Simulation summary

## NaNbTe2 (P-6m2)
HISS+SOC results
calculated energy band gap: 0.5 eV

## AlAu3O6 (P-1)
r2SCAN meta-GGA results
incompressibility: 145 GPa